{"compound": "HfO₂:Ti (Pca2₁, Ti on 6.25% of cation sites)", "system": "(111) film, equibiaxial strain +3%, one SQS realization, cell contents Hf₃₀Ti₂O₆₄", "method": "r2SCAN+rVV10", "mean Bader charge of Ti [e]": 2.36, "mean Bader charge of Hf [e]": 2.73, "mean Bader charge of O [e]": -1.36}
{"compound": "Hf₀.₅Zr₀.₅O₂:Ti (Pca2₁, Ti on 6.25% of cation sites)", "system": "(001) film, equibiaxial strain +1%, one SQS realization, cell contents Hf₁₅Zr₁₅Ti₂O₆₄", "method": "r2SCAN+rVV10", "mean Bader charge of Ti [e]": 2.36, "mean Bader charge of Hf [e]": 2.73, "mean Bader charge of Zr [e]": 2.69, "mean Bader charge of O [e]": -1.34}